Calculated properties

According to DFT (LDA), the Zn₃NbTi₂(110) surface in P4/mmm (4.0 Å film) has a vacuum work function of 4.2 eV.
At the hybrid DFT (HSE06) level, a (001) film of Au5Ag6Ga (about 12 Å thick ({110} on the underlying tetragonal axes), with Cd for the outermost Ag) (remark: doubtful) shows a vacuum work function of 4.2 eV.
At the BLYP level, the GaLa₄Sb(100) surface in C2/c (4.1 Å film) shows a vacuum work function of 1.6 eV.
According to DFT (PBEsol), the Co₂Ru₃(101̄0) surface in P3̄m1 (9.1 Å film) has a vacuum work function of 4.9 eV.
According to mTASK, the (10-10) surface of MgZrAl in P-62m (13.6 Å film) has a vacuum work function of 3.5 eV.
According to DFT (PBEsol), the SnPd₂Pt₂(100) surface in C2/m (9.4 Å film) has a vacuum work function of 4.9 eV.
At the DFT (r2SCAN) level, the Pd₈Mn(110) surface in I4/mmm (11.6 Å film) (remark: doubtful) shows a vacuum work function of 5.0 eV.
At the HISS level, the CuZr₂Hf(110) surface in P4/mmm (4.4 Å film) shows a vacuum work function of 4.0 eV.
According to r2SCAN+SOC, the AlPt₂ScCa(100) surface in I4̄m2 (6.2 Å film) has a vacuum work function of 3.5 eV.
According to DFT (r2SCAN), the (11-20) surface of CoNi2Zn in R-3m (7.5 Å film) has a vacuum work function of 4.2 eV.
At the DFT (LDA) level, the (11-20) surface of RhCoNiAl3 in P3m1 (8.2 Å film) shows a vacuum work function of 5.1 eV.
According to rMS-RPBEl, a 2D form of RhNb₂S₆ in C2/m (1 layer) (remark: doubtful) has a vacuum work function of 5.9 eV.